DFT results

Calculations on vacancy-ordered double perovskite ZrRb2Cl6 with r2SCAN yield a calculated band gap of 4.02 eV.
Calculations on the (110) surface of chalcopyrite CuGaSe2 (space group I-42d) (7.9 Å film) with rSCAN yield an ionization energy of 5.37 eV.
Calculations on a freestanding sheet of VSe2 (space group R3m) (3-layer stack) with rVV10 yield a net magnetic moment of 0.32 μB/atom.
With HISS, we obtain for the ordered PbS0.5Te0.5(11-20) surface (space group R3m) (10.6 Å thin film) an ionization energy of 5.12 eV.
With PBEsol+DMFT, we obtain for Al7NiTi4 (space group Immm) a largest lasting moment of a d shell in the paramagnet of 0.192 μB, a largest instantaneous moment of a d shell of 1.658 μB and a mass enhancement of the quasiparticles of 1.203.
Calculations on ordered Mg1.5Zn1.5La (space group R3m) with WC yield a density of states within about 0.2 eV of the Fermi level of 0.490 states/eV per atom.
With r²SCAN+rVV10, we obtain for a neutral Hf-on-Nb antisite defect (Hf_Nb) in NbHfTe4 (space group P-3m1) (24-atom supercell) a density of states within about 0.4 eV of the Fermi level of 0.431 states/eV per atom.
Calculations on Ta on the vanadium site (Ta_V) in ordered TiVGe0.5Si0.5 (space group P4mm) (site fraction 1/8) with r2SCAN yield a density of states within about 0.4 eV of the Fermi level of 0.552 states/eV per atom.
Calculations on the (010) surface of TlCdSb (space group Pnma) (4.9 Å film) with PBEsol yield an ionization energy of 3.99 eV.
Calculations on a neutral Hf-on-In antisite defect (Hf_In) in InRhFeHf (space group F-43m) (32-atom supercell) with HSEsol yield a density of states within about 0.4 eV of the Fermi level of 0.466 states/eV per atom.
Calculations on the (10-11) surface of IrPt2Sn4 (space group R-3m) (10.9 Å film) with PBEsol yield a density of states within about 0.2 eV of the Fermi level of 0.471 states/eV per atom.
With PET-MAD-S 1.6 (machine-learned potential), we obtain for AlZn2Ti5 (space group I4/mmm) a lowest optical phonon at the zone centre (negative if imaginary) of 140.1 cm⁻¹.